DFT results

r²SCAN with semicore states run on amorphous InGaZnO4 of low density (5.24 g/cm³), Zn atom (bonded to 4 O at 1.90 to 2.06 Å), defect-free, quenched sample 5 (remark: such values missed their lab check; a learned potential made the glass) finished: C_Q(⁶⁷Zn) = -23.1 MHz